r2SCAN predicts that monoclinic lanthanum disilicate (space group P2_1/c) has a ∂Eg/∂p of 28.7 meV/GPa, a calculated volume deformation potential of the band gap aV of -3.18 eV, a calculated direct band gap deformation potential ∂Eg,dir/∂ln V of -2.57 eV and a hydrostatic bulk modulus of 111 GPa.

r2SCAN gives orthorhombic ZnSr3O4 (space group Cmmm) a ∂Eg/∂p of 65.9 meV/GPa, a calculated volume deformation potential of the band gap aV of -4.90 eV and a hydrostatic bulk modulus of 74.3 GPa.

r2SCAN+rVV10 gives Al2Te5 (space group I4/m) a ∂Eg/∂p of -24.8 meV/GPa, a calculated volume deformation potential of the band gap aV of 0.56 eV, a calculated direct band gap deformation potential ∂Eg,dir/∂ln V of 0.69 eV and a hydrostatic bulk modulus of 22.5 GPa.

r2SCAN+rVV10 predicts that monoclinic C10H16MnO9S (space group P2_1) has a ∂Eg/∂p of -122 meV/GPa, a calculated volume deformation potential of the band gap aV of 2.48 eV, a calculated direct band gap deformation potential ∂Eg,dir/∂ln V of 2.42 eV, a logarithmic volume derivative of the magnetic moment of 0.00 and a hydrostatic bulk modulus of 20.4 GPa.